Calculated properties

With PET-MAD-S 1.6 (machine-learned potential), we obtain for rhombohedral F6NbZn (space group R-3) a bulk modulus of 26 GPa.
Calculations on In substituting for Ca in CaMnF5 (space group C2/c) (1 in 4) with r²SCAN (remark: not the ground state) yield a lattice parameter along the a axis of 8.918 Å, a unit-cell parameter b of 6.549 Å, a length of lattice vector c of 7.612 Å, an average nearest-neighbor distance at the 7-coordinate dopant site of 2.157 Å and a relative change in volume per atom of -0.783 %.
With PET-MAD-S 1.6 (machine-learned potential), we obtain for Cd substituting for Sb in Ca4InSb (space group P4/mmm) (1 in 4) an energy of substitution of 3.20 eV.
With r²SCAN+rVV10+SOC, we obtain for a tin dopant on a hafnium site (site 2 of 3) in trigonal ordered Hf0.75Zr0.25S1.75Se0.25 (space group P3m1) (substituted fraction x = 1/12) (remark: doubtful: it includes the strain energy of another functional's geometry) an energy of substitution of 4.13 eV.